Calculated properties

Q: What does r2SCAN-D4/SMD//B3LYP-D4 give for the formation of CH3COOH and SiH(GeH3)(SiH3)(OGeH3) from CH3C(O)OOH and SiH(GeH3)2(SiH3) in aqueous solution (un-ionized molecules at 1 M in pure water, without explicit solvation) (remark: checked against only a few measurements)?
A: The free-energy change ΔG from reactants to products at 25 °C is -389.6 kJ/mol.

Q: What does ωB97M-V//ωB97X-D3(BJ) give for the gas-phase dissociation IrCp(C2H4)2⁻ → IrCp(C2H4)⁻ + C2H4 (remark: not checked against measurements; the ion is at best metastable)?
A: The E_diss at 0 K is 0.61 eV.

Q: What does rev-vdW-DF2 give for the reaction BHOC(CH3)(CHC(CH3)(O))* → acac* + BH* on Ir(111) (acac: acetylacetonate) (remark: this method missed its lab check)?
A: The forward barrier Ea,fwd, referenced to the adsorbed reactant is 0.70 eV.

Task: estimate the ωB97M-V/SMD//B3LYP-D4 result for the aqueous cleavage of the Si-N bond of Si(SiH3)(NH2)2-NHSiH3 (a cluster model of silicon-rich nitride) by water (helped by H3PO4) (extra explicit waters: 3, etchant: 1 M, mechanism: associative) (remark: this method missed its lab check).
Answer: G(reactant complex) − G(separated reactants) at 25 °C -4.9 kJ/mol, Gibbs free energy change at 25 °C from the separated reactants to transition state 1 (Si-O bond-forming step) 24.7 kJ/mol, G_rel of the 1st intermediate (adduct, T = 25 °C, referenced to separated reactants) -0.2 kJ/mol, G_rel of the 2nd TS (2 H transfers, T = 25 °C, zero at isolated reactants) 4.0 kJ/mol, ΔG(separated reactants → adduct Int2) at 25 °C -50.3 kJ/mol and G_rel of the 3rd TS (H transfer, T = 25 °C, zero at separated reactants) -4.2 kJ/mol

Q: What does DFT-PBEsol give for wurtzite Al0.75Sc0.25N with Be on 4.17% of the cation sites and O on 4.17% of the anion sites (stress-free, one quasi-random Al34Sc12Be2N46O2 cell, lowest unconstrained path found for polarization reversal in 48 formula units) (remark: not checked against measurements)?
A: The ferroelectric switching energy barrier is 61.9 meV per formula unit.

Q: What does scalar-relativistic r2SCAN give for the aluminum–titanium neutral-atom pair in isolation (lowest-energy spin-unrestricted solution found)?
A: The ⟨S**2⟩ at r = 0.15 Å is 3.75, the ⟨S**2⟩ at r = 0.2 Å is 3.75, the ⟨S**2⟩ at r = 0.25 Å is 3.75, the ⟨S**2⟩ at r = 0.3 Å is 3.75, the ⟨S**2⟩ at r = 0.35 Å is 0.75 and the ⟨S**2⟩ at r = 0.4 Å is 0.76.

Q: What does PBE0-D3(BJ)//ωB97X-D3(BJ) give for the gas-phase dissociative ionization e⁻ + InMe2(hfac) → InMe2 + hfac⁺ (rearranged) + 2 e⁻ (hfac: hexafluoroacetylacetonato) (remark: not checked against measurements)?
A: The thermochemical threshold at 0 K is 14.38 eV.

Q: What does HSE06 on r2SCAN geometries give for an O atom (bonded to 2 In and 1 Zn; 3.91 Å from the defect) at interstitial H (charge +1; as a hydroxyl; nearest metals In at 2.5 Å, Zn at 2.7 Å, In at 2.8 Å, Ga at 2.9 Å and In at 3.1 Å) in a-In–Ga–Zn–O with cation ratio In:Ga:Zn = 2:1:2 (remark: such values missed their lab check; a learned potential made the glass)?
A: The ¹⁷O quadrupole coupling C_Q (eQV_zz/h) is 3.47 MHz.

Q: What does r2SCAN-D4//ωB97X-D3(BJ) give for the gas-phase dissociative electron attachment e⁻ + TaCl4(NHMe) → TaCl4⁻ + NHMe (remark: not checked against measurements; a ground state's spin is unsure)?
A: The thermochemical threshold at 0 K is 1.66 eV.

Task: estimate the r2SCAN+rVV10 result for lithium- and hafnium-codoped wurtzite AlN, with 2.08% and 4.17% of cation sites occupied, respectively (stress-free, Al45Hf2LiN48 SQS supercell, one configuration).
Answer: c-axis longitudinal acoustic velocity with piezoelectric stiffening 10.07 km/s

Q: What does PBEsol on r2SCAN geometries give for Ag_i diffusion in Ti2AlC in P63/mmc, hexagonal (remark: not checked against measurements)?
A: The Em in the (001) plane is 0.29 eV, the upper bound on the barrier to 3D long-range migration, Em is 7.80 eV and the highest saddle-point energy along the Ag diffusion path relative to bulk Ag is 1.43 eV.

Q: What does ωB97M-V/C-PCM//B3LYP-D4 give for silicon nitride Si-N scission by OH⁻ with N(CH3)4⁺ (aqueous, cluster model Si(NHSiH3)2(OH)-NHSiH3) (associative route in 1 M pre-associated etchant with 3 extra explicit solvent waters) (remark: this method missed its lab check)?
A: The G(reactant complex) − G(separated reactants) at 25 °C is -18.8 kJ/mol, the Gibbs free energy change at 25 °C from the separated reactants to transition state 1 (Si-O bond-forming step) is 32.7 kJ/mol, the G_rel of the 1st intermediate (adduct, T = 25 °C, referenced to separated reactants) is 4.9 kJ/mol, the relative Gibbs energy of TS2 (hydrogen transfer, 25 °C, separated reactants as zero) is 44.5 kJ/mol, the ΔG(separated reactants → adduct Int2) at 25 °C is 40.3 kJ/mol and the ΔGPC relative to isolated reactants (T = 25 °C) is -45.2 kJ/mol.

Q: What does r2SCAN+rVV10 give for the reaction AsH3(g) → AsH2* + H* (dissociative adsorption; AsH2 goes to the Ge adatom and H to the Ge rest atom) at an adatom and the nearest rest atom (bare Ge and bare Ge) on 2×2 adatom structure of clean Ge(111) (surface supercell of 1.66 nm²) (remark: not checked against measurements)?
A: The E_ads before reaction (negative = bound) is -0.28 eV and the reaction energy relative to the separated reactants is -1.14 eV.

Task: estimate the scalar-relativistic ωB97M-V result for the iron–krypton neutral-atom pair in isolation (lowest-energy spin-unrestricted solution found) (remark: unlike r2SCAN's).
Answer: difference between the numbers of majority- and minority-spin electrons at 0.4 Å 2

Q: What does LAK on r2SCAN geometries give for a Zn atom (bonded to 5 O; 2.29 Å from the defect) at interstitial H (charge -1; as a hydroxyl; nearest metals Zn at 2.3 Å, Zn at 2.3 Å, Zn at 2.5 Å, In at 2.6 Å and Ga at 2.7 Å) in a-In–Ga–Zn–O with cation ratio In:Ga:Zn = 5:1:6 (remark: such values missed their lab check; a learned potential made the glass; it may ionize in a larger cell; metals trap two of the electrons, and in HSE06 such forms are almost never as stable as charge +1; includes a lasting rearrangement of the glass)?
A: The electric quadrupole interaction constant C_Q(⁶⁷Zn) is -11.2 MHz.

Task: estimate the r2SCAN+rVV10 on rescaled rev-vdW-DF2 geometries result for Cl in place of one Si atom 3.0 Å below the Si-terminated NiSi2(111) surface (remark: the same calculation in rev-vdW-DF2 missed its lab check on pure metals).
Answer: incorporation energy of Cl in place of Si (Cl supplied by gaseous HCl minus ½ H2, displaced atom going to crystalline Si) 3.38 eV and E_segr from a like site at 4.6 Å depth to this site (negative if exothermic) -0.11 eV